HISS run on Au2PdZn6(001) surface in C2/m, #12, 7.8 Å film finished: density of states N(E) averaged over approximately EF ± 0.2 eV = 0.242 states/eV per atom